Computed values

[r2SCAN+rVV10] free-standing (111) slab of polar orthorhombic (Pca21) Hf₀.₅Zr₀.₅O₂ with 10 cation layers, P ∥ c, alternating Hf/Zr planes, unpassivated (remark: not checked against measurements): average bond length in cation layer 7 from the positive polar surface = 2.131 Å, average bond length in cation layer 8 from the positive polar surface = 2.130 Å, average bond length in cation layer 9 from the positive polar surface = 2.132 Å, average bond length in cation layer 10 from the positive polar surface = 2.115 Å
[r2SCAN+rVV10] a free-standing (111) film of 10 cation layers cut from polar orthorhombic (Pca21) HfO2, polar axis c, with 4 H2O taken up on each face and 1 × (H⁺ taken off on the positive face and H⁺ added on the negative face) per 45 Å² cell (remark: not checked against measurements): average bond length in cation layer 7 from the positive polar surface = 2.131 Å, average bond length in cation layer 8 from the positive polar surface = 2.131 Å, average bond length in cation layer 9 from the positive polar surface = 2.130 Å, average bond length in cation layer 10 from the positive polar surface = 2.131 Å
[r2SCAN+rVV10] substrate-free film of 7 cation layers cut parallel to (0001) from a wurtzite-type GaN crystal (P63mc), 2×2 periodicity, ion pairs adsorbed at 3 per 35 Å², OH⁻ on the positive side and H⁺ on the negative side (remark: not checked against measurements): average bond length in cation layer 7 from the positive polar surface = 1.937 Å